DFT results

crystal, symmetry, case, functional, result
B19 VPt, Pmma, -, DFT-HSE06, lowest optical phonon at the zone centre (negative if imaginary) -42.66 cm⁻¹
K2Li2TiSe4, C222, +2.25% shear strain between [100] and [001], r2SCAN+D3(BJ)-ATM, lowest optical phonon at the zone centre (negative if imaginary) 36.66 cm⁻¹; mean electronic relative permittivity 4.119; long-wavelength refractive index (mean over directions) 2.030
GaIn4P2As3, Imm2, +2% biaxial strain parallel to (001), SevenNet-l3i5+D3(BJ) (machine-learned potential), lowest optical phonon at the zone centre (negative if imaginary) 45.28 cm⁻¹
RbCO3, R-3c, "under biaxial strain of -3.6% in the (11-20) plane, other dimensions fixed", DFT-r2SCAN, lowest optical phonon at the zone centre (negative if imaginary) -46.87 cm⁻¹
GaSb2O4Br, P4/mmm, -, MACE-MPA-0 (machine-learned potential), lowest optical phonon at the zone centre (negative if imaginary) -81.96 cm⁻¹
Ge8SiC, Imm2, -2.4% biaxial strain parallel to (001), DFT-r2SCAN, lowest optical phonon at the zone centre (negative if imaginary) 64.40 cm⁻¹
ScTiAuGa, P4mm, -, DFT-PBEsol, lowest optical phonon at the zone centre (negative if imaginary) 93.49 cm⁻¹; resistivity from phonons at 300 K (in the basal plane) 31.27 μΩ cm; resistivity from phonons at 300 K (along c) 50.79 μΩ cm; electron-phonon coupling constant λ 0.402; electrons' mean free path at 300 K 3.740 nm
ZrAg2In, P4mm, -, DFT-HSE06, lowest optical phonon at the zone centre (negative if imaginary) 85.01 cm⁻¹
SrCaAuSb, F-43m, -, PET-OMAD-S (machine-learned potential), lowest optical phonon at the zone centre (negative if imaginary) 44.69 cm⁻¹
SrTiNb2O8, C2/m, fixed SrGeNb2O8 cell, SevenNet-0 (machine-learned potential), lowest optical phonon at the zone centre (negative if imaginary) 56.90 cm⁻¹
ZrNi2Si2, I4/mmm, -, HSE12s, lowest optical phonon at the zone centre (negative if imaginary) 176.1 cm⁻¹
Mg2Pb3S5, R-3m, -, DFT-r2SCAN, lowest optical phonon at the zone centre (negative if imaginary) 37.06 cm⁻¹
NbZr2, P6/mmm, fixed HfZr2 cell, SOGGA, lowest optical phonon at the zone centre (negative if imaginary) -64.65 cm⁻¹
ZrNb2C2, R-3m, -, MACE-MPA-0 (machine-learned potential), lowest optical phonon at the zone centre (negative if imaginary) 118.9 cm⁻¹
GaAlB2P4, Pm, -, DFT-r2SCAN, lowest optical phonon at the zone centre (negative if imaginary) 96.78 cm⁻¹
Mg2YPd3, P4/mmm, -, HSE12s, lowest optical phonon at the zone centre (negative if imaginary) 73.03 cm⁻¹
Cd3SnS4, I-42m, -, DFT-r2SCAN, lowest optical phonon at the zone centre (negative if imaginary) 39.85 cm⁻¹; mean electronic relative permittivity 6.230; long-wavelength refractive index (mean over directions) 2.496
Mo3Se4Te2, P-3m1, -, r2SCAN+rVV10, lowest optical phonon at the zone centre (negative if imaginary) 12.53 cm⁻¹
α-Bi2SeO5, -, -, rVV10, lowest optical phonon at the zone centre (negative if imaginary) 11.03 cm⁻¹
Y4Se3SCl4, Fmm2, -, HSE06+D3(BJ), lowest optical phonon at the zone centre (negative if imaginary) 59.77 cm⁻¹
Cu4As, I4/m, +2.4% [110] uniaxial strain, DFT-r2SCAN, lowest optical phonon at the zone centre (negative if imaginary) 110.7 cm⁻¹
TlMgAlI2Br4, C2, -, PET-OMAD-S+D3(BJ) (machine-learned potential), lowest optical phonon at the zone centre (negative if imaginary) 28.56 cm⁻¹
CaAgZnSi2, I-4m2, +3% biaxial strain parallel to (001), PET-OMat-S (machine-learned potential), lowest optical phonon at the zone centre (negative if imaginary) 67.47 cm⁻¹
rock-salt indium monoarsenide, Fm-3m, -1.5% [110] uniaxial strain, GFN1-xTB (tight binding), lowest optical phonon at the zone centre (negative if imaginary) 203.6 cm⁻¹
CaCu5-type SrPt5, -, +2.4% biaxial strain parallel to (10-10), DFT-PBEsol, lowest optical phonon at the zone centre (negative if imaginary) 55.31 cm⁻¹
Sn4PbTe5, I4, -, DFT-PBEsol, lowest optical phonon at the zone centre (negative if imaginary) 32.25 cm⁻¹
Mg2CdHgTe4, I-4, -, SevenNet-0 (machine-learned potential), lowest optical phonon at the zone centre (negative if imaginary) 34.91 cm⁻¹
tetragonal molybdenum digermanide, -, -, SevenNet-0 (machine-learned potential), lowest optical phonon at the zone centre (negative if imaginary) 76.86 cm⁻¹
BaPbSe2, P4/mmm, -, WC, lowest optical phonon at the zone centre (negative if imaginary) -34.56 cm⁻¹
NaAlS2, R-3m, fixed AgAlS2 cell, r2SCAN+D4, lowest optical phonon at the zone centre (negative if imaginary) -160.1 cm⁻¹; mean electronic relative permittivity 4.761; long-wavelength refractive index (mean over directions) 2.182; birefringence (extraordinary less ordinary index) -0.192
Al2AsSbO8, Cmmm, -, DFT (LDA), lowest optical phonon at the zone centre (negative if imaginary) 157.0 cm⁻¹; mean electronic relative permittivity 4.019; long-wavelength refractive index (mean over directions) 2.005
Cs4ZnSb2, R-3m, fixed Fr4ZnSb2 cell, DFT-PBEsol, lowest optical phonon at the zone centre (negative if imaginary) 21.60 cm⁻¹